Q: What does SevenNet-l3i5 (machine-learned potential) give for La2OSeS in Pmn21?
A: The formation energy per atom is -2.64 eV/atom.